Calculated properties

[r²SCAN] intermetallic Sc2ZrPd3 in P4/mmm, No. 123: DOS near EF (about ±0.2 eV) = 0.835 states/eV per atom